| Crystal | Symmetry | Theory | Energy above hull [meV/atom] | Cohesive energy [eV/atom] | Density [g/cm³] | Formation energy with spin-orbit coupling [eV/atom] |
|---|---|---|---|---|---|---|
| orthorhombic Br1 I2 Rb1 | Pnma, No. 62 | r2SCAN+rVV10 | 0.0 | 2.31 | 4.45 | -1.003 |